formula, space group, method, atomic volume [A^3/atom]
Ni5Si, "Cmmm, orthorhombic", r2SCAN, 10.4